Calculated properties

formula & space group & system & method & remark & result \\
\hline
SrCa3Ge2S8 & C2 & - & r²SCAN & - & V/N 25.7 A^3/atom \\
CaCrP2O7 & P-1, no. 2 & neutral vacancy on the O sublattice (site 2 of 7), 44-atom cell & PBEsol+DMFT & not the ground state & largest persistent d-electron local moment in the paramagnet 3.917 μ_B; maximum instantaneous local moment of a d shell 3.965 μ_B \\
Fr4K2I5Cl & P-3m1 & - & PBEsol & - & shear modulus (VRH average) 4.38 GPa; polycrystalline Young's modulus (Hill) 11.57 GPa; C11 15.15 GPa; C12 7.24 GPa; C13 9.60 GPa; C33 13.74 GPa \\
Ni6CuAgAl4 & I4/mmm, no. 139 & - & HSE06 & - & formation energy per atom -0.43 eV atom⁻¹ \\
CsLiTeBr4Cl2 & C2 & - & BLYP+D3(BJ) & doubtful & hole eff. mass (directional harmonic avg.) 6.830 m0 \\
TaMo4Se10 & P1, no. 1 & W-on-Mo substitution (site 3 of 4), 1 in 8 & LDA & - & density of states N(E) averaged over approximately EF ± 0.4 eV 0.373 states/eV per atom \\
Hf2SnS4Se2 & Cm, no. 8 & ultrathin sheet, 1 layer & r²SCAN+D3(BJ) & - & hole eff. mass (directional harmonic avg.) 0.350 m0 \\
YAu6Al & C2/m, no. 12 & neutral vacancy on the Y sublattice, 32-atom cell & r²SCAN & - & density of states N(E) averaged over approximately EF ± 0.4 eV 0.300 states/eV per atom \\
Rh & - & (0001) surface slab, about 13 Å thick, with Ru for the outermost Rh & EV93 & - & density of states N(E) averaged over approximately EF ± 0.2 eV 1.415 states/eV per atom \\
Mn2AlSi & P4/mmm, no. 123 & neutral vacancy on the Al sublattice, 32-atom cell, from the pure elements & r²SCAN & doubtful: the cells may be in different spin or electronic states, so their differences needn't come from the stated change & formation energy E_f 0.72 eV \\
ordered In0.6Al0.4As0.8Sb0.2(010) slab & Imm2, no. 44 & 8.5 Å film & PBEsol+D3 & - & EA 3.92 eV \\
KLiPdCl6 & P312, no. 149 & - & LDA & - & bulk modulus B0 23 GPa \\
RuAgCu2 & P3m1 & - & BEEF-vdW & doubtful & net magnetic moment μ 0.12 Bohr magnetons per atom \\
Mg2HfSnO6 & R3, no. 146 & neutral vacancy on the Hf sublattice, 40-atom cell & r²SCAN & - & cell spin magnetic moment 4 μ_B; largest atomic spin magnetic moment 0.734 μ_B \\
Y3Sc3C2 & C2, no. 5 & - & HSEsol & - & calculated bandgap 0.00 eV \\
WVO4(100) slab & Pmn21, no. 31 & 5.6 Å film & r²SCAN & - & E_surf 1.26 J/m² \\
Zr5AlPb2(101) slab & I4/mcm, no. 140 & 4.9 Å film & HSE06 & - & density of states N(E) averaged over approximately EF ± 0.2 eV 0.719 states/eV per atom \\
FePt4Zn(110) slab & P4/mmm, no. 123 & 7.7 Å film & r²SCAN & - & density of states N(E) averaged over approximately EF ± 0.2 eV 0.610 states/eV per atom; electron spin polarization in an energy window around EF -17.29 %; largest atomic spin magnetic moment 3.438 μ_B \\
CaY2TiP4 & P2/m, no. 10 & - & GAM & - & density of states N(E) averaged over approximately EF ± 0.4 eV 0.226 states/eV per atom \\
YCuBC & P4/nmm, no. 129 & Co-on-Cu substitution, 1 in 8 & PBEsol & - & density of states N(E) averaged over approximately EF ± 0.4 eV 0.311 states/eV per atom \\
Bi3AsSe3(010) slab & P21/m, no. 11 & 8.4 Å film & r²SCAN & - & average distance from each atom to its closest neighbor 2.721 Å; height difference between the highest and lowest nuclei in the film 6.591 Å; shortest interatomic distance d_min 2.612 Å \\
HfZrMoIr & F-43m, no. 216 & - & LDA & - & density of states N(E) averaged over approximately EF ± 0.2 eV 0.856 states/eV per atom; avg. Fermi velocity vF 3.834 10⁵ m/s \\
ordered Ga0.2Al0.8N(100) slab & I-4, no. 82 & 3.5 Å film & HSE06 & - & E_surf 3.65 J/m² \\
In6NPSb4 & Pmm2, no. 25 & - & SCAN+rVV10 & - & density of states N(E) averaged over approximately EF ± 0.4 eV 0.107 states/eV per atom \\
Co2Cu5 & R-3m, no. 166 & - & MACE-MPA-0 (machine-learned potential) & - & bulk modulus B0 143 GPa \\
Sr3Ca4Zn(110) slab & P4/mmm, no. 123 & 5.5 Å film & HSE06 & - & work function 2.63 eV \\
TiTa2Ru6Al3 & P-3m1, no. 164 & neutral vacancy on the Ru sublattice (next to 4 Al, 1 Ta and 3 Ti), 36-atom cell & SG4 & - & density of states N(E) averaged over approximately EF ± 0.4 eV 0.433 states/eV per atom \\
Fe2Co3Ga & P2/m & - & r²SCAN & - & density of states N(E) averaged over approximately EF ± 0.4 eV 0.333 states/eV per atom; electron spin polarization in an energy window around EF 1.60 %; largest atomic spin magnetic moment 2.971 μ_B \\
BaNCOI(001) slab & Pnma, no. 62 & 11.8 Å film & HSE12s & - & EA 1.47 eV \\
HfTaAl4 & F-43m & neutral Al vacancy, 24-atom cell & LDA & - & density of states N(E) averaged over approximately EF ± 0.4 eV 0.343 states/eV per atom \\
Cd2HgO3 & R-3m, no. 166 & - & OFR2 & - & density of states N(E) averaged over approximately EF ± 0.2 eV 0.117 states/eV per atom \\
MgSn4Te5 & C2/m, no. 12 & neutral vacancy on the Sn sublattice (site 1 of 2), 30-atom cell, from the pure elements & LDA & - & formation energy E_f 0.81 eV \\